Computed values

Task: estimate the PET-OMAD-S+D3(BJ) (machine-learned potential) result for Bi2Sb4Se4Te5 (Cm).
Answer: bulk modulus B 47 GPa